{"compound": "Au3VSe4", "space_group": "P-43m", "system": "point defect Vac_Au⁰, 32-atom simulation cell, with respect to the elemental phases", "method": "r2SCAN+SOC", "remark": "doubtful: it includes the strain energy of another functional's geometry", "formation enthalpy [eV]": -0.20}
{"compound": "Mg8Pd2Sn3", "space_group": "Cmmm", "system": "neutral Mg vacancy (7-fold site), 26-atom cell, from the pure elements", "method": "DFT-HSE06", "remark": "doubtful: it includes the strain energy of another functional's geometry", "formation enthalpy [eV]": 1.22}
{"compound": "BaInVF6", "space_group": "P3m1", "system": "point defect Ba_i⁰, 27-atom simulation cell, with respect to the elemental phases", "method": "DFT-HSE06", "remark": "doubtful: it includes the strain energy of another functional's geometry", "formation enthalpy [eV]": -0.64}
{"compound": "Hf2Ti2VN5", "space_group": "R-3m", "system": "point defect Vac_Ti⁰, 40-atom simulation cell, with respect to the elemental phases", "method": "PET-OMAD-S (machine-learned potential)", "formation enthalpy [eV]": 3.21}
{"compound": "In2Al5As6Sb", "space_group": "Cm", "system": "point defect As_Al⁰ (site 2 of 5), 42-atom simulation cell, with respect to the elemental phases", "method": "PET-OMat-S (machine-learned potential)", "formation enthalpy [eV]": 1.92}
{"compound": "Hf4NbN4", "space_group": "I4/m", "system": "point defect V_Hf⁰, 36-atom simulation cell, with respect to the elemental phases", "method": "DFT-PBEsol", "formation enthalpy [eV]": 3.62}
{"compound": "InAlN2", "space_group": "Pmn21", "system": "point defect In_Al⁰ (site 2 of 2), 32-atom simulation cell, with respect to the elemental phases", "method": "SG4", "formation enthalpy [eV]": 2.88}
{"compound": "Ca3Pd2Sn3", "space_group": "P-1", "system": "point defect V_Sn⁰ (3-fold site), 32-atom simulation cell, with respect to the elemental phases", "method": "vdW-DF3-opt2", "remark": "doubtful: it includes the strain energy of another functional's geometry", "formation enthalpy [eV]": 2.26}
{"compound": "Zn6S3Se2Te", "space_group": "Cm", "system": "point defect Te_i⁰, 36-atom simulation cell, with respect to the elemental phases", "method": "DFT-r2SCAN", "formation enthalpy [eV]": 3.35}
{"compound": "KLi6IrO6", "space_group": "R-3m", "system": "neutral Li vacancy, 28-atom cell, from the pure elements", "method": "DFT (LDA)", "formation enthalpy [eV]": 2.95}
{"compound": "InGaAl3P5", "space_group": "Cm", "system": "neutral In interstitial, 30-atom cell, from the pure elements", "method": "DFT-r2SCAN", "formation enthalpy [eV]": 4.85}
{"compound": "BaIrPdO6", "space_group": "P312", "system": "point defect Ba_i⁰, 27-atom simulation cell, with respect to the elemental phases", "method": "r2SCAN-L", "remark": "doubtful: it includes the strain energy of another functional's geometry", "formation enthalpy [eV]": -3.77}
{"compound": "In2GaP3", "space_group": "Cm", "system": "point defect V_Ga⁰ (site 1 of 2), 36-atom simulation cell, with respect to the elemental phases", "method": "DFT-PBEsol", "formation enthalpy [eV]": 4.13}
{"compound": "CeCoSi", "space_group": "P4/nmm", "system": "point defect Co_Si⁰, 24-atom simulation cell, with respect to the elemental phases", "method": "PET-OMat-S (machine-learned potential)", "formation enthalpy [eV]": 1.69}
{"compound": "Al7P3As4", "space_group": "R3m", "system": "point defect V_Al⁰ (site 1 of 7), 56-atom simulation cell, with respect to the elemental phases", "method": "r2SCAN+rVV10", "remark": "doubtful: it includes the strain energy of another functional's geometry", "formation enthalpy [eV]": 4.50}
{"compound": "Pb4SnS5", "space_group": "C2/m", "system": "point defect Sn_Pb⁰ (site 1 of 2), 30-atom simulation cell, with respect to the elemental phases", "method": "SevenNet-0 (machine-learned potential)", "remark": "doubtful: it includes the strain energy of another functional's geometry", "formation enthalpy [eV]": 0.31}
{"compound": "BaCuSi", "space_group": "P213", "system": "point defect Cu_Si⁰, 24-atom simulation cell, with respect to the elemental phases", "method": "DFT-HSE06", "remark": "doubtful: it includes the strain energy of another functional's geometry", "formation enthalpy [eV]": 0.55}
{"compound": "HgZn5S4Te2", "space_group": "R3", "system": "point defect V_Zn⁰ (site 1 of 3), 24-atom simulation cell, with respect to the elemental phases", "method": "SOGGA", "remark": "doubtful: it includes the strain energy of another functional's geometry", "formation enthalpy [eV]": 2.66}
{"compound": "Mn2Cr3AlS8", "space_group": "R-3m", "system": "point defect Mn_Cr⁰, 28-atom simulation cell, with respect to the elemental phases", "method": "DFT-PBEsol", "formation enthalpy [eV]": 0.40}
{"compound": "LaPdNiSb2", "space_group": "P4/nmm", "system": "point defect V_Ni⁰, 30-atom simulation cell, with respect to the elemental phases", "method": "DFT-r2SCAN", "formation enthalpy [eV]": 0.64}
{"compound": "Nb6CP2", "space_group": "C2/m", "system": "point defect V_Nb⁰ (3-fold site), 27-atom simulation cell, with respect to the elemental phases", "method": "DFT-r2SCAN", "formation enthalpy [eV]": 3.13}
{"compound": "Pt2PdF9", "space_group": "P321", "system": "neutral Pt vacancy, 36-atom cell, from the pure elements", "method": "DFT-PBEsol", "remark": "doubtful: a missing or small moment may come from starting with too little spin, or none", "formation enthalpy [eV]": 1.19}
{"compound": "ZrTi2N3", "space_group": "I4/mmm", "system": "point defect V_Zr⁰, 30-atom simulation cell, with respect to the elemental phases", "method": "vdW-DF2", "remark": "doubtful: it includes the strain energy of another functional's geometry", "formation enthalpy [eV]": 1.59}
{"compound": "Y3PtAuAgIn3", "space_group": "P3", "system": "point defect In_i⁰, 27-atom simulation cell, with respect to the elemental phases", "method": "optPBE-vdW", "remark": "doubtful: it includes the strain energy of another functional's geometry", "formation enthalpy [eV]": 2.80}
{"compound": "LaIrGe2Si", "space_group": "I4mm", "system": "point defect Ge_Si⁰, 25-atom simulation cell, with respect to the elemental phases", "method": "DFT-r2SCAN", "formation enthalpy [eV]": 0.12}
{"compound": "LaRhGa6", "space_group": "P4/mmm", "system": "point defect Ar_i⁰, 32-atom simulation cell, with respect to the elemental phases", "method": "DFT-PBEsol", "formation enthalpy [eV]": 5.54}
{"compound": "Ta3W5C3N5", "space_group": "Pm", "system": "neutral N vacancy (site 3 of 5), 32-atom cell, from the pure elements", "method": "PET-MAD-S 1.6 (machine-learned potential)", "remark": "doubtful: it relaxed to a cell whose proportions differ from the given one's by over 8%", "formation enthalpy [eV]": 1.69}
{"compound": "SrY2Al9", "space_group": "R-3m", "system": "neutral Al vacancy (site 1 of 3), 48-atom cell, from the pure elements", "method": "DFT (LDA)", "remark": "doubtful: it includes the strain energy of another functional's geometry", "formation enthalpy [eV]": 1.51}
{"compound": "CsAgSnCl6", "space_group": "P312", "system": "neutral Cu interstitial, 27-atom cell, from the pure elements", "method": "DFT-HSE06", "formation enthalpy [eV]": 0.61}
{"compound": "Zr5AgIn3", "space_group": "P63/mcm", "system": "neutral Zr vacancy (14-fold site), 36-atom cell, from the pure elements", "method": "DFT-r2SCAN", "formation enthalpy [eV]": 2.52}
{"compound": "In5SnSb3Te", "space_group": "P1", "system": "neutral Sb vacancy (site 1 of 3), 30-atom cell, from the pure elements", "method": "SevenNet-l3i5 (machine-learned potential)", "formation enthalpy [eV]": 1.28}
{"compound": "ZrP2O6F2", "system": "neutral F vacancy in a sheet, 33-atom cell, from the pure elements", "method": "DFT-PBEsol", "formation enthalpy [eV]": 5.28}